Crystal & Symmetry & System & Functional & Remark & Result \\
\hline
ScCd$_{2}$BiO$_{6}$ & R3 & - & DFT-PBEsol & - & V/N 12.9 Å³/atom \\
Sn$_{4}$SeTe$_{7}$ & Cm & at the lattice parameters of Mo$_{4}$SeTe$_{7}$ & rVV10 & - & average DOS within approximately ±0.4 eV of the Fermi level 0.592 states/eV per atom \\
BaAgAsO$_{4}$ & Cmcm & - & N12 & - & direction-averaged hole mass m$_{h}$ (harmonic mean) 1.710 m0 \\
In2PbBr2I2 & C2/m & +1.6% biaxial strain in the (100) plane & DFT-r2SCAN & - & first-shell Pb bond distance (max.) 3.233 Å; strain along the (100) plane normal -1.637 % \\
full-Heusler NbFe$_{2}$Al & Fm$\bar{3}$m & - & LC-ωPBE & - & calculated E$_{g}$ (direct) 5.745 eV \\
BaBi$_{2}$Te$_{4}$ & R$\bar{3}$m & - & optB86b-vdW & - & V/N 36.8 Å³/atom \\
β-RbCuC$_{2}$ & - & - & SCAN & - & ΔE$_{f}$ 0.20 eV atom⁻¹ \\
CsMgAgS$_{2}$ & Cmme & - & DFT-PBEsol & - & Debye characteristic temperature from elastic data 179.3 K \\
ZnHg$_{3}$S$_{4}$ & Amm2 & - & DFT-PBEsol & - & highest Γ-point phonon frequency of the simulation cell 310.5 cm⁻¹; ΔE$_{mix}$ vs. P42/mnm ZnS and P42/mnm HgS 21.12 meV per atom \\
Ca$_{2}$ScTaO$_{6}$ & P4/mmm & - & DFT-HSE06 & - & V/N 12.8 Å³/atom \\
BaSnZnSb$_{2}$ & Cmc2$_{1}$ & P = 2 GPa & PET-OMAD-S (machine-learned potential) & - & lowest zone-center optical phonon frequency (negative if imaginary) 45.17 cm⁻¹ \\
Cs$_{2}$TiSe$_{3}$ & Cmcm & under biaxial strain of +2% in the (010) plane, other dimensions fixed & PET-MAD-S 1.6 (machine-learned potential) & - & energy difference ΔE with respect to the unstrained lattice 4.441 meV per atom; average in-plane stress (tensile positive) 0.969 GPa \\
WMo3SSe7 & P3m1 & at 4.5 GPa & r2SCAN+D3(BJ) & - & lowest zone-center optical phonon frequency (negative if imaginary) 25.65 cm⁻¹ \\
BiAuTe$_{2}$ & R$\bar{3}$m & - & DFT-HSE06 & - & V/N 39.3 Å³/atom \\
Al$_{4}$SiGe$_{3}$P$_{4}$ & Cm & (001)-plane biaxial strain: -1% & DFT-r2SCAN & - & lowest zone-center optical phonon frequency (negative if imaginary) 71.79 cm⁻¹ \\
CaZrIr$_{2}$ & P4/mmm & - & optB86b-vdW & - & calculated bandgap energy 0.00 eV \\
TaNb$_{2}$Ru & F$\bar{4}$3m & at the lattice parameters of TaV$_{2}$Ru & DFT (LDA) & - & average DOS within approximately ±0.2 eV of the Fermi level 0.477 states/eV per atom; average band velocity magnitude at E$_{F}$ 5.994 10⁵ m/s \\
MgBeSn$_{2}$As$_{4}$ & I$\bar{4}$ & - & DFT-r2SCAN & without LO-TO splitting & highest optical phonon frequency at Γ 479 cm⁻¹ \\
CaRu$_{2}$SiP & I4mm & at the lattice parameters of SrRu$_{2}$SiP & DFT-r2SCAN & - & (ρλ)_c 13.68 10⁻¹⁶ Ω m² \\
trigonal BaSi2 & P-3m1 & +1.5% biaxial strain in the (0001) plane & WC & - & average DOS within approximately ±0.2 eV of the Fermi level 0.354 states/eV per atom; average band velocity magnitude at E$_{F}$ 5.576 10⁵ m/s \\
LaHBrI & R3m & - & rVV10 & - & direction-averaged hole mass m$_{h}$ (harmonic mean) 1.394 m0; G$_{H}$ 15.33 GPa; modulus of elasticity (Hill average) 38.60 GPa; single-crystal elastic constant C11 74.22 GPa; single-crystal elastic constant C12 18.99 GPa \\
NbPtCu$_{4}$ & F$\bar{4}$3m & (110)-plane biaxial strain: -0.8% & DFT-PBEsol & without LO-TO splitting & highest optical phonon frequency at Γ 394 cm⁻¹ \\
Cu$_{3}$AgCl$_{4}$ & I$\bar{4}$2m & (001)-plane biaxial strain: -0.8% & DFT-HSE06 & - & V/N 21.8 Å³/atom \\
VCr$_{2}$ & Fd$\bar{3}$m & at the lattice parameters of NbCr$_{2}$ & DFT-r2SCAN & - & net spin moment 0.12 μ_B/atom \\